Computed values

| Crystal | Space group | Case | Method | Remark | Surface energy [J/m²] |
|---|---|---|---|---|---|
| PbCs2SbH | P21/m, #11 | (010) slab, 11.6 Å slab | PBEsol+D3(BJ) | doubtful: it includes the strain energy of another functional's geometry | 0.52 |
| HfVGa | P4/nmm | (100) surface, 7.4 Å film | r²SCAN | - | 2.39 |
| Zn2AuMg | I4/mmm, #139 | (100) slab, 10.1 Å slab | mBEEF | doubtful: it includes the strain energy of another functional's geometry | 1.08 |
| CsIBr2 | R-3m, #166 | (11-20) slab, 16.1 Å slab | r2SCAN+SOC | doubtful: it includes the strain energy of another functional's geometry | 0.09 |
| In5PAs2Sb2 | Imm2, #44 | (100) slab, 6.6 Å slab | r2SCAN+SOC | doubtful: it includes the strain energy of another functional's geometry | 0.55 |
| Co3PtNi3 | P63/m | (0001) surface, 6.1 Å film | HSEsol | doubtful: it includes the strain energy of another functional's geometry | 1.70 |
| WVNb2 | Fm-3m, #225 | (110) slab, 6.7 Å slab | r²SCAN | - | 2.64 |
| CuAu2Sr | R-3m, #166 | (10-10) slab, 3.8 Å slab | PBEsol | - | 1.08 |
| CrZrGe | P-62m, #189 | (10-10) slab, 17.5 Å slab | r²SCAN | doubtful: it includes the strain energy of another functional's geometry | 2.27 |
| CuAuSn | I4/mmm | (100) surface, 6.1 Å film | MACE-MPA-0 (machine-learned potential) | - | 0.67 |
| Co2CaP2 | P4/nmm, #129 | (100) slab, 7.7 Å slab | HSE06 | doubtful: it includes the strain energy of another functional's geometry | 1.25 |
| Mg4AgIn5 | P4/mmm | (110) surface, 6.8 Å film | LDA | doubtful: it includes the strain energy of another functional's geometry | 0.81 |
| Ag4HfMg5 | P4/mmm, #123 | (110) slab, 4.5 Å slab | HSE06 | doubtful: it includes the strain energy of another functional's geometry | 0.98 |
| CaRu2C2 | I4/mmm | (100) surface, 7.5 Å film | PET-OMat-S (machine-learned potential) | - | 1.23 |
| Zn4Ba3Ge2 | C2/m, #12 | (010) slab, 6.6 Å slab | PET-OMAD-S (machine-learned potential) | - | 0.69 |
| SrLaSi4 | I-4m2 | (100) surface, 6.6 Å film | MACE-MPA-0 (machine-learned potential) | - | 0.88 |
| CuAuNi2 | I-4m2, #119 | (100) slab, 7.3 Å slab | PBEsol | - | 1.99 |
| Ni2Co3Fe | C2/m, #12 | (110) slab, 9.6 Å slab | PBEsol | - | 2.78 |
| ZnW4Ta5 | P4/mmm, #123 | (101) slab, 6.3 Å slab | HSE06 | doubtful: it includes the strain energy of another functional's geometry | 3.58 |
| alpha-TeO2 | P41212 | (101) surface, 4.1 Å film | LDA | doubtful: it includes the strain energy of another functional's geometry | 0.42 |
| Rb2PdH4 | I4/mmm | (100) surface, 6.0 Å film | r2SCAN+rVV10 | doubtful: it includes the strain energy of another functional's geometry | 0.26 |
| TaBa2S2Se2 | I4/mmm, #139 | (100) slab, 7.2 Å slab | PET-MAD-S 1.6 (machine-learned potential) | - | 0.64 |
| BiPbK | P63mc, #186 | (10-10) slab, 12.0 Å slab | r²SCAN | - | 0.52 |
| Cd2Sr | Imma, #74 | (110) slab, 4.3 Å slab | r²SCAN | - | 0.71 |
| PaO2 | Fm-3m, #225 | (110) slab, 9.5 Å slab | HSE06 | doubtful: it includes the strain energy of another functional's geometry | 1.39 |
| IrYSi | Pnma, #62 | (010) slab, 4.2 Å slab | PET-OMat-S (machine-learned potential) | - | 1.33 |
| Mo3W2Nb | Cmmm, #65 | (010) slab, 14.2 Å slab | r²SCAN | - | 4.19 |
| AgTeSe4 | P2/c, #13 | (110) slab, 7.9 Å slab | r²SCAN | doubtful: it includes the strain energy of another functional's geometry | 0.06 |
| VCsCl6 | C2/m, #12 | (010) slab, 6.9 Å slab | WC | doubtful: it includes the strain energy of another functional's geometry | 0.04 |
| K2SnBr4 | C2/m | (100) surface, 6.2 Å film | optB88-vdW | doubtful: it includes the strain energy of another functional's geometry | 0.26 |
| AuAg4Zn4 | I4/mmm | (110) surface, 12.4 Å film | PBEsol | - | 1.09 |
| orthorhombic SrSnO3 | Pnma | (001) surface, 8.6 Å film | PBEsol | - | 1.26 |